DFT results

Within HSE06, CsMoSeO6 (space group P312, #149) (at the lattice parameters of CsMoTeO6) is found to have a calculated energy gap of 0.00 eV.